Calculated properties

crystal & symmetry & theory & theoretical onset above band gap [eV] & onset of direct absorption at 10 per μm [eV] & direct absorption at 589 nm [per μm] & efficiency of an ideal solar cell 0.5 μm thick by direct absorption [%] \\
\hline
Sr$_{2}$LaInSe$_{5}$ & Cmc2$_{1}$ & r2SCAN+rVV10 shifted to the HSE06 gap & 0.11 & 3.31 & 0.00 & 17.2 \\